evGW0 from PBE predicts that half-Heusler LiMgBi in F-43m has an Eg^dir (evGW₀) of 1.24 eV. Experimentally, LiMgBi (F-43m) has a band gap of 0.4 eV (antifluorite type).

evGW0 from r2SCAN predicts that GaAl(PO4)2 in C2 has an Eg^dir (evGW₀) of 9.36 eV.

evGW0 from r2SCAN gives BaCaTi2O6 in R3 an Eg^dir (evGW₀) of 4.93 eV.

evGW0 from PBE gives RhSbTe in P213 an Eg^dir (evGW₀) of 1.15 eV.

evGW0 from r2SCAN predicts that Na2Li2SrP2 in R-3m has an Eg^dir (evGW₀) of 2.54 eV.